Calculated properties

- the reaction N2H4* → NH2NH* + H* on Mo(110) precovered with 2.7 CH2CHCH2 per nm², 1.12 nm² cell: RPBE//rev-vdW-DF2 (remark: not checked against measurements) reaction energy E_rxn, non-interacting separate adsorbates -1.28 eV
- bare (0001)-oriented α-Al2O3 surface, etch step (*Br)2(*O)3AlBr → the surface without it + AlBr3(g) (AlBr3 leaving; once the site has reacted with 3 HBr), lateral cell size: 1.37 nm²: rev-vdW-DF2//r2SCAN+rVV10 (remark: not checked against measurements; other bonds change too) reaction energy E_rxn with the separated products as the final state 5.52 eV
- otherwise H-terminated Si(111), reaction GaCl3(g) → GaCl2* + Cl* (dissociative adsorption) at two neighbouring top atoms (bare Si and bare Si), 1.15 nm² simulation cell: r2SCAN+rVV10 (remark: not checked against measurements) ΔE_rxn from the separated reactants to the product -3.04 eV
- surface reaction CCHCHC(ads) → CHCHC(ads) + C(ads) on the Si/Ti-terminated (131) face of C54-TiSi2 (lattice parameters a < b < c): rev-vdW-DF2 (remark: not checked against measurements; the surface itself rearranges) reaction energy E_rxn, non-interacting separate adsorbates 0.52 eV
- amorphous HfO2 with 6.7 OH per nm², carrying the product of Ru(dmbd)(CO)3 → Ru(dmbd)(CO)2* + CO, reaction Ru(dmbd)(CO)2* + H2 → Ru(dmbd)(CO)(H2)* + CO, 1.19 nm² cell: optB88-vdW//r2SCAN+rVV10 (remark: not checked against measurements; one patch of a glass that a learned potential made; the precursor's own reaction is doubtful) energy of the adsorbed products relative to the separated reactants 1.16 eV, ΔE_r for non-interacting reactants going to non-interacting products 1.42 eV, E_des of the gaseous product 0.26 eV
- the reaction CH2C* + O* → CHC* + OH* on Rh(211): r2SCAN+rVV10//rev-vdW-DF2 (remark: not checked against measurements; the slab's lower magnetic state isn't used) reaction energy E_rxn, non-interacting separate adsorbates -0.72 eV
- removal of the CH3C(CH2)CHC(CH2)CH2 ligand from adsorbed Ru(CH3C(CH2)CHC(CH2)CH2) on Ru(10-15) to form Ru* + CH3C(CH2)CHC(CH2)CH2*: rev-vdW-DF2 (remark: this method puts whole depositions too far uphill) reaction energy E_rxn, non-interacting separate adsorbates -0.14 eV
- dissociation step *CH2CHCHCO → *CH2CHCH + *CO on the (211) facet of Ir: r2SCAN+rVV10//rev-vdW-DF2 (remark: not checked against measurements) reaction energy E_rxn, non-interacting separate adsorbates -1.29 eV
- TiN(111) with a full monolayer of O at the next-layer N lattice sites and 1/3 ML H bonded to O, reaction O-H* + TiCl4 → O-TiCl3* + HCl, 0.93 nm² periodic slab model: RPBE//r2SCAN+rVV10 (remark: not checked against measurements; a structure isn't fully relaxed) energy of the adsorbed products relative to the separated reactants 0.61 eV, ΔE_r for non-interacting reactants going to non-interacting products 0.46 eV, E_des of the gaseous product -0.15 eV
- reaction CH3CH2C(a) → CH3CHC(a) + H(a) on δ-Ni2Si(100), Ni termination, b < a < c axis convention: r2SCAN+rVV10//rev-vdW-DF2 (remark: not checked against measurements) reaction energy E_rxn, non-interacting separate adsorbates 0.02 eV
- amorphous SiO2 with 4.1 OH/nm², reaction O-H* + Ru(cymene)(chd) → O-Ru(chd)(cymene·H)* (Ru(cymene)(chd) = (1,3-cyclohexadiene)(p-cymene)ruthenium), 1.45 nm² periodic slab model: rev-vdW-DF2//r2SCAN+rVV10 (remark: not checked against measurements; one patch of a glass that a learned potential made; the reference surface relaxed to a lower form; the slab has a lower form) E(adsorbed products) − E(separated reactants), with the surface annealed -0.84 eV
- the reaction C2H5* + O* → C2H4* + OH* on W(110): r2SCAN+rVV10//rev-vdW-DF2 (remark: not checked against measurements) reaction energy E_rxn, non-interacting separate adsorbates 0.62 eV
- amidinate ligand loss Al(Me-amd)(CH3)2* → Al(CH3)2* + Me-amd* on mixed Al/Sc-terminated Al3Sc(111), Me-amd: N,N'-dimethylacetamidinate: r2SCAN+rVV10//rev-vdW-DF2 (remark: this method puts whole depositions too far uphill) reaction energy E_rxn, non-interacting separate adsorbates -0.31 eV
- fluorine-terminated germanium (111) with one Ge-F bond per top-layer atom, etch step (*Ge)2GeF2 + HF(g) → (*Ge)GeF3 + *GeH (HF breaking the Ge-Ge back bond; once the site has reacted with 1 F2), lateral cell size: 1.25 nm²: r2SCAN+rVV10 (remark: not checked against measurements; an adsorbed atom starts beneath the surface; other bonds change too) reaction energy ΔE_r (product relative to isolated reactants) 0.03 eV
- a-Si3N4 slab terminated by NH2 (4.3 nm⁻²) and NH (4.3 nm⁻²), reaction [C5H7O2]* + Mo(C6H6)2 → [C5H7O2]Mo(C6H6)* + C6H6 at a full inhibitor layer of acetylacetone (enol) (bound by Hacac + NH2* → C5H7O2* + NH3; 3.4 per nm²), less one molecule per cell,, 1.16 nm² periodic slab model: HSE06-D3(BJ)//r2SCAN+rVV10 (remark: not checked against measurements; a structure isn't fully relaxed; its edge-sharing tetrahedra may be unusually reactive; one patch of a glass that a learned potential made; the slab has a lower form) ΔE_r for non-interacting reactants going to non-interacting products 0.56 eV
- dissociation step *SiH3N(CH3)2 → *N(CH3)2 + *SiH3 on the (100) facet of CoSi terminated by both Co and Si: r2SCAN+rVV10//rev-vdW-DF2 (remark: not checked against measurements; the slab's lower magnetic state isn't used) reaction energy E_rxn, non-interacting separate adsorbates -0.06 eV